GGA-PBEsol gives Co2Ni2PtCuAl6 (Pmm2) a mean distance from Pt to its 8 nearest neighbours of 2.560 Å.